{"formula": "chalcopyrite CuAlTe2", "case": "carriers: holes", "xc": "PBEsol, with the gap widened to HSE06's", "electronic part of the relative permittivity after widening the bandgap to that of HSE06": 8.0, "static dielectric constant with the band gap corrected to the HSE06 value": 9.6}